Compound & Space group & System & Functional & Result \\
\hline
In2AlP3 & P-3m1 & (10-10) surface, 6.6 Å film & PBE & surface energy per unit area 0.36 J/m2 \\
(100)-oriented Al₆AsP₃Sb₂ surface & C2, monoclinic & film 6.1 angstroms in thickness & HSE06@PBE & E_vac − E_CBM 4.73 eV \\